Simulation summary

compound, symmetry, theory, result
Mg-Pd-Sn compound Mg2PdSn2, C2/m, r2SCAN, Pd 4d projected DOS at the Fermi level (states/eV per Pd atom) 0.16; Sn 5s projected DOS at the Fermi level (states/eV per Sn atom) 0.045; Sn 5p projected DOS at the Fermi level (states/eV per Sn atom) 0.35
CrPd3H, Pm-3m, r2SCAN, Cr 3d projected DOS at the Fermi level (states/eV per Cr atom) 1.41; Pd 4d projected DOS at the Fermi level (states/eV per Pd atom) 0.39; H 1s projected DOS at the Fermi level (states/eV per H atom) 0.031
GdRuIrSi2 (gadolinium ruthenium iridium silicide), I-4m2, r2SCAN, Gd 5d projected DOS at the Fermi level (states/eV per Gd atom) 0.45; Gd 4f projected DOS at the Fermi level (states/eV per Gd atom) 0.038; Ru 4d projected DOS at the Fermi level (states/eV per Ru atom) 0.36; Ir 5d projected DOS at the Fermi level (states/eV per Ir atom) 0.20; Si 3p projected DOS at the Fermi level (states/eV per Si atom) 0.13
Rb2LiPdBr6, R-3m, r2SCAN+rVV10, Pd 4d projected DOS at the Fermi level (states/eV per Pd atom) 0.64; Br 4p projected DOS at the Fermi level (states/eV per Br atom) 0.23
Sr-Ru-Sn compound SrRuSn3, I4mm, r2SCAN, Sr 4d projected DOS at the Fermi level (states/eV per Sr atom) 0.60; Ru 4d projected DOS at the Fermi level (states/eV per Ru atom) 1.16; Sn 5s projected DOS at the Fermi level (states/eV per Sn atom) 0.093; Sn 5p projected DOS at the Fermi level (states/eV per Sn atom) 0.52
Cu-Zn compound Cu5Zn, C2/m, r2SCAN, Cu 3d projected DOS at the Fermi level (states/eV per Cu atom) 0.095; Zn 3d projected DOS at the Fermi level (states/eV per Zn atom) 0.008
Y-Cu-In compound Y6Cu2In, Immm, r2SCAN, Y 4d projected DOS at the Fermi level (states/eV per Y atom) 0.84; Cu 3d projected DOS at the Fermi level (states/eV per Cu atom) 0.087; In 5s projected DOS at the Fermi level (states/eV per In atom) 0.018; In 5p projected DOS at the Fermi level (states/eV per In atom) 0.33
Sr2AgGa7, P-4m2, r2SCAN, Sr 4d projected DOS at the Fermi level (states/eV per Sr atom) 0.25; Ag 4d projected DOS at the Fermi level (states/eV per Ag atom) 0.067; Ga 4s projected DOS at the Fermi level (states/eV per Ga atom) 0.028; Ga 4p projected DOS at the Fermi level (states/eV per Ga atom) 0.24
Sc2Fe5AlB2 (scandium iron aluminum boride), P4/mbm, r2SCAN, Sc 3d projected DOS at the Fermi level (states/eV per Sc atom) 0.19; Fe 3d projected DOS at the Fermi level (states/eV per Fe atom) 0.71; Al 3p projected DOS at the Fermi level (states/eV per Al atom) 0.21; B 2p projected DOS at the Fermi level (states/eV per B atom) 0.14
Zn5GaAl2, Immm, r2SCAN, Zn 3d projected DOS at the Fermi level (states/eV per Zn atom) 0.011; Ga 4s projected DOS at the Fermi level (states/eV per Ga atom) 0.15; Ga 4p projected DOS at the Fermi level (states/eV per Ga atom) 0.24; Al 3p projected DOS at the Fermi level (states/eV per Al atom) 0.33
Zr-Co-Bi compound Zr4CoBi, P21/m, r2SCAN, Zr 4d projected DOS at the Fermi level (states/eV per Zr atom) 0.91; Co 3d projected DOS at the Fermi level (states/eV per Co atom) 0.51; Bi 6s projected DOS at the Fermi level (states/eV per Bi atom) 0.022; Bi 6p projected DOS at the Fermi level (states/eV per Bi atom) 0.12
HfCo4P2 (hafnium cobalt phosphide), P42/mnm, r2SCAN, Hf 5d projected DOS at the Fermi level (states/eV per Hf atom) 0.47; Co 3d projected DOS at the Fermi level (states/eV per Co atom) 0.67; P 3p projected DOS at the Fermi level (states/eV per P atom) 0.16
Ca2Cu3Si, P63/mmc, r2SCAN, Ca 3d projected DOS at the Fermi level (states/eV per Ca atom) 0.53; Cu 3d projected DOS at the Fermi level (states/eV per Cu atom) 0.097; Si 3p projected DOS at the Fermi level (states/eV per Si atom) 0.36
Sc4SnAsSe2, P2/m, r2SCAN, Sc 3d projected DOS at the Fermi level (states/eV per Sc atom) 0.48; Sn 5s projected DOS at the Fermi level (states/eV per Sn atom) 0.002; Sn 5p projected DOS at the Fermi level (states/eV per Sn atom) 0.15; As 4s projected DOS at the Fermi level (states/eV per As atom) 0.003; As 4p projected DOS at the Fermi level (states/eV per As atom) 0.052; Se 4p projected DOS at the Fermi level (states/eV per Se atom) 0.052
Sr-La-Pt compound SrLaPt, Pmmn, r2SCAN+rVV10, Sr 4d projected DOS at the Fermi level (states/eV per Sr atom) 0.69; La 5d projected DOS at the Fermi level (states/eV per La atom) 0.82; La 4f projected DOS at the Fermi level (states/eV per La atom) 0.083; Pt 5d projected DOS at the Fermi level (states/eV per Pt atom) 0.057
YMgPd2, P4/mmm, r2SCAN, Y 4d projected DOS at the Fermi level (states/eV per Y atom) 0.48; Pd 4d projected DOS at the Fermi level (states/eV per Pd atom) 0.14